DFT results

compound & space group & method & square root of the per-axis mean-square displacement (MSD) of Sr at 0 K [Å] & square root of the per-axis mean-square displacement (MSD) of Ca at 0 K [Å] & square root of the per-axis mean-square displacement (MSD) of Zn at 0 K [Å] & square root of the per-axis mean-square displacement (MSD) of N at 0 K [Å] \\
\hline
SrCaZnN2 & I4mm & DFT-r2SCAN & 0.039 & 0.051 & 0.044 & 0.063 \\